Task: estimate the r2SCAN result for Ag3AuTe2 [I4132].
Answer: energy of the cheapest swap of two unlike atoms 0.54 eV

Q: What does r2SCAN give for C15 lanthanum dialuminide?
A: The energy of the cheapest swap of two unlike atoms is 3.50 eV.

Task: estimate the r2SCAN result for orthorhombic intermetallic YCoNi [Imma, No. 74].
Answer: energy of the cheapest swap of two unlike atoms -0.04 eV

Task: estimate the r2SCAN+rVV10 result for orthorhombic lithium gold sulfide LiAuS [Fddd, No. 70].
Answer: energy of the cheapest swap of two unlike atoms 0.91 eV

Q: What does r2SCAN give for triclinic intermetallic Fe₇Co₄Ga [P1̄, No. 2]?
A: The energy of the cheapest swap of two unlike atoms is -0.06 eV.

Q: What does r2SCAN give for tetragonal silver cadmium indium selenide AgCd₂InSe₄ [I4̄2m, No. 121]?
A: The energy of the cheapest swap of two unlike atoms is 0.24 eV.

Task: estimate the r2SCAN result for Y2Cu2Cd [P4/mbm].
Answer: energy of the cheapest swap of two unlike atoms 1.19 eV

Q: What does r2SCAN+rVV10 give for Ag2BeSiS4 [I-4]?
A: The energy of the cheapest swap of two unlike atoms is 1.31 eV.

Task: estimate the r2SCAN result for orthorhombic intermetallic Sr₂Ni₉Zn [Cmmm, No. 65].
Answer: energy of the cheapest swap of two unlike atoms -0.18 eV

Q: What does r2SCAN+rVV10 give for monoclinic LaGeSe₃ [P2₁/c, No. 14]?
A: The energy of the cheapest swap of two unlike atoms is 2.93 eV.

Q: What does HSE06 give for wurtzite gallium arsenide [P6₃mc, No. 186]?
A: The energy of the cheapest swap of two unlike atoms is 2.73 eV.

Task: estimate the r2SCAN result for tetragonal intermetallic Pr₆Zn₅ [I4/mmm, No. 139] (elements: metals).
Answer: energy of the cheapest swap of two unlike atoms 1.01 eV

Task: estimate the r2SCAN+rVV10 result for TlEr3Te2 [C2/m] (elements: metals).
Answer: energy of the cheapest swap of two unlike atoms 0.28 eV

Q: What does r2SCAN give for tetragonal intermetallic Fe₅Co₄ [I4/mmm, No. 139] (elements: metals)?
A: The energy of the cheapest swap of two unlike atoms is 0.32 eV.

Q: What does r2SCAN give for hexagonal zirconium iron germanide ZrFe₆Ge₆ [P6/mmm, No. 191]?
A: The energy of the cheapest swap of two unlike atoms is 2.65 eV.

Task: estimate the r2SCAN result for PdCdSb [F-43m].
Answer: energy of the cheapest swap of two unlike atoms 0.51 eV